Calculated properties

Ti8O13 in #148 / r2SCAN meta-GGA / electronic part of the relative permittivity at the r²SCAN level 23.55
K2GeSi6O15 in #9 / r2SCAN meta-GGA / electronic part of the relative permittivity at the r²SCAN level 2.47
Zn3BeTe4 in #215 / r2SCAN meta-GGA / electronic part of the relative permittivity at the r²SCAN level 7.58
Ca6N3I2Cl in #164 / r2SCAN meta-GGA / electronic part of the relative permittivity at the r²SCAN level 4.87
Cd3ZnS4 in I-42m / r2SCAN meta-GGA / electronic part of the relative permittivity at the r²SCAN level 5.51
ordered Mg0.75Hg0.25Te in #121 / r2SCAN meta-GGA / electronic part of the relative permittivity at the r²SCAN level 6.15
θ-Al2O3 / r2SCAN meta-GGA / electronic part of the relative permittivity at the r²SCAN level 2.97; vs experiment: Al2O3 (R-3c): electronic permittivity = 3.1 (single crystal, 300 K)
CaCuSF in #129 / r2SCAN meta-GGA / electronic part of the relative permittivity at the r²SCAN level 5.14
K2SbO2(PO4) in Pnma / r2SCAN meta-GGA / electronic part of the relative permittivity at the r²SCAN level 2.60
CaGa2Te4 in I422 / r2SCAN meta-GGA / electronic part of the relative permittivity at the r²SCAN level 9.28
YSc(BO3)2 in #148 / r2SCAN meta-GGA / electronic part of the relative permittivity at the r²SCAN level 3.39
CaTi2SnO6 in #38 / r2SCAN meta-GGA / electronic part of the relative permittivity at the r²SCAN level 5.16